an adlayer of EtCp on Ir(100), 1.19 nm² cell; rev-vdW-DF2; Φ at 0.8 adsorbates per nm² 4.78 eV; average Bader charge per adsorbate at a coverage of 0.8 nm⁻² -0.11 e; Φ at 1.7 adsorbates per nm² 4.17 eV; average Bader charge per adsorbate at a coverage of 1.7 nm⁻² -0.22 e; Φ at 2.5 adsorbates per nm² 3.83 eV; average Bader charge per adsorbate at a coverage of 2.5 nm⁻² -0.28 e